hexagonal Ba3CrN3 in P6_3/m, (0001) surface, 8.1 Å film by r2SCAN -> theoretical band gap 0.00 eV
In4Ga3As3Sb4 in P1, Te substituting for As (next to 4 In), 1 in 6 by r²SCAN+D3(BJ) -> theoretical gap between filled and empty levels 0.000 eV
orthorhombic Ag2CrGaF8 in Cmmm, neutral F-site vacancy (VF) (next to 1 Cr), 24-atom cell, from the pure elements by HSE06 (remark: doubtful: it includes the strain energy of another functional's geometry) -> formation energy 4.15 eV
MnNiCu2 in I-4m2, (100) surface, 3.6 Å film by r²SCAN+rVV10 (remark: doubtful) -> spin polarisation near the Fermi level -12.55 %